DD-r²SCAN run on quartz (silica) in P3_221, trigonal, Ir(Si) defect, net spin 2 μB at charge +1 and 3 μB at charge 0, in a metastable form at charge +1 (remark: such barriers missed their lab check, and real ones can be far lower) finished: non-radiative hole-capture barrier by Marcus theory, starting from charge state 0 = 0.43 eV
hybrid DFT (HSE06) run on Ge (germanium), Cu(Ge) defect, net spin 2 μB at charge -1 and 1 μB at charge -2 (remark: the spin is unsure; such barriers missed their lab check, and real ones can be far lower) finished: electron capture barrier from Marcus theory (initial charge state -1) = 0.70 eV, non-radiative hole-capture barrier by Marcus theory, starting from charge state -2 = 0.43 eV
DD-r²SCAN run on monoclinic HfO2 in P21/c, interstitial Ti, net spin 1 μB at charge +3 and 0 μB at charge +2 (remark: the spin is unsure; a lower electronic state was found; the host also self-traps holes; such barriers missed their lab check, and real ones can be far lower) finished: non-radiative hole-capture barrier by Marcus theory, starting from charge state +2 = 1.88 eV
DD-r²SCAN run on InGaZnO4 (IGZO) in P2/m, monoclinic, Ag(Ga) defect, with its cations ordered, net spin 1 μB at charge +1 and 0 μB at charge 0 (remark: such barriers missed their lab check, and real ones can be far lower) finished: electron capture barrier from Marcus theory (initial charge state +1) = 1.17 eV, classical hole trapping barrier from configuration-coordinate potential energy curves, defect charge 0 before capture = 0.00 eV, non-radiative hole-capture barrier by Marcus theory, starting from charge state 0 = 0.00 eV
hybrid DFT (HSE06) run on rutile TiO2 in P42/mnm, Ag on Ti's site, net spin 1 μB at charge -2 and 0 μB at charge -3 (remark: depends on the cell's size; the host also self-traps holes; such barriers missed their lab check, and real ones can be far lower) finished: non-radiative hole-capture barrier by Marcus theory, starting from charge state -3 = 0.30 eV
HISS run on 4H-silicon carbide, Pt(Si) defect, on the hexagonal site of Si, net spin 1 μB at charge +1 and 2 μB at charge 0 (remark: the spin is unsure; such barriers missed their lab check, and real ones can be far lower) finished: non-radiative hole-capture barrier by Marcus theory, starting from charge state 0 = 0.79 eV
hybrid DFT (HSE06) run on diamond cubic Si in Fd-3m, Pd on Si's site next to interstitial H, net spin 1 μB at charge 0 and 0 μB at charge -1 (remark: the spin is unsure; other motions may carry the capture; one vibration describes it poorly; such barriers missed their lab check, and real ones can be far lower) finished: non-radiative hole-capture barrier by Marcus theory, starting from charge state -1 = 0.50 eV
DFT (r2SCAN) run on monoclinic zirconia in P2_1/c, monoclinic, Co(Zr) defect, net spin 4 μB at charge +1 and 5 μB at charge 0 (remark: the same atoms are lower as another defect; the spin is unsure; from an extrapolated curve; such barriers missed their lab check, and real ones can be far lower) finished: electron capture barrier from Marcus theory (initial charge state +1) = 1.99 eV